r²SCAN gives Sc6MnAs2 (space group P-62m) an a-axis length of 7.274 Å, a unit cell dimension c of 3.884 Å, a mass density of 4.427 g cm⁻³, an average nearest-neighbor distance of 2.767 Å and a separation of the closest pair of atoms of 2.608 Å. HSE06 gives a B_C center (site 2 of 5) in ordered Ta0.2Nb1.8C (space group P3m1) (6.67% B) an average DOS within approximately ±0.4 eV of the Fermi level of 0.282 states/eV per atom.